{"compound": "TlHSiF6", "space_group": "P1", "method": "PBEsol", "remark": "doubtful", "average volume per atom [Å^3/atom]": 16.4}
{"compound": "BaPdH6", "space_group": "R-3m", "method": "PBEsol", "average volume per atom [Å^3/atom]": 11.3}
{"compound": "ordered Sn0.125Si0.875", "space_group": "I-42m", "system": "ε_biax = -3% in the (001) plane", "method": "MACE-MPA-0 (machine-learned potential)", "average volume per atom [Å^3/atom]": 21.5}
{"compound": "Hf3CO2", "space_group": "Immm", "system": "ε_biax = -1% in the (001) plane", "method": "CHGNet 0.3.0 (machine-learned potential)", "average volume per atom [Å^3/atom]": 12.4}